First-principles data

Within PBEsol, the (11-20) surface of AgBiS2 in R-3m (8.0 Å film) is found to have a calculated minimum direct band gap of 0.778 eV.
triclinic Bi3Sb3Se4Te5 in P1, no. 1 was studied in HSE06, where its calculated largest energy gap near the Fermi level equals 0.405 eV and its calculated HOMO-LUMO energy gap ΔEHL equals 0.405 eV.
Within SevenNet-0 (machine-learned potential), an Al substitutional on Hf in cubic HfSiO4 in F-43m, no. 216 (sublattice concentration 1/4) is found to have a substitution energy of 3.24 eV.
Within PBEsol, a N substitutional on O (site 3 of 3) in orthorhombic Ta2O5 in Cmmm, no. 65 (5% N-doped, under +0.8% (001) epitaxial strain) is found to have a lattice parameter a of 3.870 angstrom, a b of 13.11 angstrom, a unit cell dimension c of 3.864 angstrom, a ⟨dNN⟩ (dopant site, 2-fold coordination) of 1.944 angstrom and a volumetric strain based on volume per atom of 0.198 %.